First-principles data

Crystal; System; Theory; Remark; Total ionisation cross section σ_ion for 100 eV electrons [Å²]; Total ionisation cross section σ_ion for 200 eV electrons [Å²]; Total ionisation cross section σ_ion for 500 eV electrons [Å²]; Total ionisation cross section σ_ion for 1000 eV electrons [Å²]
gaseous TaBr5; name: tantalum pentabromide; binary-encounter-Bethe (BEB) theory on Hartree-Fock orbitals with an ωB97M-V threshold; "not checked against measurements; Hartree-Fock's electronic state may differ from DFT's"; 21.3; 16.1; 9.09; 5.43
gaseous GeCl3(NCO); name: trichloro(isocyanato)germane; binary-encounter-Bethe (BEB) theory on Hartree-Fock orbitals with an ωB97M-V threshold; not checked against measurements; 14.5; 11.6; 6.88; 4.18